Computed values

Task: estimate the LAK on r²SCAN geometries result for an H atom (neighbours Zn at 1.68 Å (which has 4 O), Ga at 2.11 Å (5 O); nearest O at 2.34 and 2.36 Å) with the most spin in its sphere at interstitial H (charge 0; as H on metal; nearest metals Zn at 1.7 Å, Ga at 2.1 Å, Ga at 2.6 Å, In at 2.9 Å and In at 3.3 Å) in InGaZnO4 quenched into the amorphous state at 3 K ps⁻¹ (remark: a learned potential made the glass; the structure isn't a minimum in HSE06; this form is never the stable one in HSE06).
Answer: isotropic ¹H hyperfine coupling 788 MHz, principal ¹H hyperfine value (smallest in size) 785 MHz, principal ¹H hyperfine value (middle in size) 787 MHz and principal ¹H hyperfine value (largest in size) 792 MHz